DFT results

## TlCd2BO3BrCl (space group #146)
TASK results
theoretical smallest direct gap: 5.230 eV

## Ba2CdAl2O6 (space group #12)
r2SCAN+D3(BJ)-ATM results
theoretical electronic band gap: 2.76 eV

## CaLi2As2 (space group P-3m1)
r2SCAN meta-GGA results
density of states within about 0.2 eV of the Fermi energy: 0.582 states/eV per atom
direction-averaged Drude plasma frequency: 4.272 eV
ħω_p,ab: 5.167 eV
c-axis unscreened plasma energy: 1.166 eV
ρ0λ averaged over transport directions: 14.66 10⁻¹⁶ Ω m²
basal-plane resistivity scaling figure of merit (ρ0λ): 10.08 10⁻¹⁶ Ω m²

## ZrCoGe2 (space group #129)
MACE-MPA-0 (machine-learned potential) results
elastic tensor component C44: 88.39 GPa
Poisson's ratio from the Hill-averaged bulk and shear moduli: 0.253
polycrystalline longitudinal elastic wave velocity vl: 5.588 km s⁻¹
polycrystalline transverse sound velocity: 3.215 km s⁻¹
Debye temperature from elastic wave velocities: 419.9 K

## Ag2ZnGeTe4 (space group #82)
MS1 results
theoretical electronic band gap: 0.19 eV

## Ba2InSn3 (space group Cm)
r2SCAN meta-GGA results
density of states within about 0.2 eV of the Fermi energy: 0.497 states/eV per atom

## TiAgCu2 (space group #225)
SCAN results
remark: doubtful: it includes the strain energy of another functional's geometry
ΔHf: -0.02 eV/atom

## Pb2HgSn3Se6 (space group #12), under uniaxial strain of -3% in the [010] direction, other dimensions fixed
ωB97X results
theoretical electronic band gap: 4.22 eV